InGa4Sb5 (I-4m2); PET-OMAD-S+D3(BJ) (machine-learned potential); E_form -0.04 eV per atom
In₅B₂P₄As₃ (R3m); AM05 (remark: doubtful: it includes the strain energy of another functional's geometry); E_form 0.17 eV per atom
Nb₆WC₂O₅ (P3m1); DFT (PBEsol); E_form -1.24 eV per atom
CoCu (Cmmm); DFT (PBEsol); E_form 0.20 eV per atom